Simulation summary

With r2SCAN, we obtain for Sc3Ga2N5 (I-4m2) a CBM effective mass of 0.85 m_0.
Calculations on WGeO4 (Pnna) (+2% biaxial strain parallel to (001)) with TASK yield a CBM effective mass of 1.51 m_0.
With rVV10, we obtain for C7H9NO2S (P1) (+1.5% biaxial strain in the (100) plane, other dimensions held) (remark: doubtful: the cell isn't fully relaxed) a CBM effective mass of 1.94 m_0.
With PBEsol+D3(BJ), we obtain for Cs2KRbMg2Cd2Sb4 (Fmm2) (remark: doubtful: the gap is so narrow that the bands may be inverted) a CBM effective mass of 0.12 m_0.
With MS2, we obtain for orthorhombic Sr2Si (Pnma) a CBM effective mass of 0.26 m_0.
Calculations on CuGaSe2 (Ibam) with HSE06+D3 yield a CBM effective mass of 0.43 m_0.
With r²SCAN+rVV10, we obtain for MgCdHgS3 (C222_1) a CBM effective mass of 0.17 m_0.
Calculations on MgSn2O3 (P4mm) with r²SCAN+D3(BJ) yield a CBM effective mass of 0.80 m_0.
With GLLB-SC, we obtain for HfZr2Se6 (P-31c) a CBM effective mass of 0.53 m_0.
With BEEF-vdW, we obtain for Rb2CaH4 (I4/mmm) a CBM effective mass of 0.81 m_0.
Calculations on Ba2Sr4N3H3 (C2/m) (+1% biaxial strain in the (010) plane) with r²SCAN+rVV10 yield a CBM effective mass of 0.58 m_0.
Experiment gives unstrained Ag2Se (P212121) an electron mass of 0.19 m_e (in equilibrium with silver). With OFR2, we obtain for Ag2Se (Cmcm) (at the lattice parameters of Ag2S) a CBM effective mass of 0.19 m_0.
With r2SCAN, we obtain for YSc3O6 (R-3) a CBM effective mass of 1.39 m_0.
With r²SCAN+rVV10, we obtain for C8H10N2O6 (P1) (at 1.5 GPa) a CBM effective mass of 4.15 m_0.
Calculations on CsRb2CdF5 (Immm) with GLLB-SC yield a CBM effective mass of 0.68 m_0.
With MS0, we obtain for CaTl2Se2O8 (R-3m) a CBM effective mass of 0.63 m_0.